crystal; system; theory; result
reactant complex of the gas-phase protolysis Ru(Me-amd)2(CO)2 + HCOOH → Ru(Me-amd)(HCOO)(CO)2 + HMe-amd; "singlet; HMe-amd: N,N'-dimethylacetamidine, Me-amd: N,N'-dimethylacetamidinate"; ωB97X-D3(BJ); "H-N distance (bond that the reaction forms) 1.67 Å; H-N Mayer bond order (bond that the reaction forms) 0.09"
product complex (PC) of the gas-phase protolysis reaction V(N(CH3)2)4 + HCOOH → V(N(CH3)2)3(HCOO) + HN(CH3)2; multiplicity = 2; ωB97X-D3(BJ); "H-N distance (bond that the reaction forms) 1.02 Å; H-N Mayer bond order (bond that the reaction forms) 0.94"
transition state of the gas-phase protolysis Ti(N(CH3)2)2Cl2 + CH3OH → Ti(N(CH3)2)(CH3O)Cl2 + HN(CH3)2; S = 0 pathway; ωB97X-D3(BJ); "H-N distance (forming bond) 1.40 Å; H-N Mayer bond order (forming bond) 0.32"
product complex (PC) of the gas-phase protolysis reaction Sc(N(CH3)2)3 + HCOOH → Sc(N(CH3)2)2(HCOO) + HN(CH3)2; spin multiplicity 1; ωB97X-D3(BJ); "H-N distance (bond that the reaction forms) 1.02 Å; H-N Mayer bond order (bond that the reaction forms) 0.94"